We ran r2SCAN on NbMnPd$_{6}$ (#123) and found that its L* (CIELAB colour) is 84, its CIELAB a* is -2, its colour coordinate b* is 2 and its C* (CIELAB color) is 3.

When AcPd$_{2}$F$_{8}$ (#71) is calculated with r2SCAN, the L* (CIELAB colour) is 62, the CIELAB a* is 20, the colour coordinate b* is 3 and the C* (CIELAB color) is 21.

We ran r2SCAN+rVV10 on Sr$_{2}$PdPt$_{3}$Bi$_{4}$ (#115) and found that its L* (CIELAB colour) is 73, its CIELAB a* is 4, its colour coordinate b* is 7 and its C* (CIELAB color) is 8.

When Ca2Ir3AgSn4 (P-4m2) is calculated with r2SCAN, the L* (CIELAB colour) is 78, the CIELAB a* is 1, the colour coordinate b* is 10 and the C* (CIELAB color) is 10.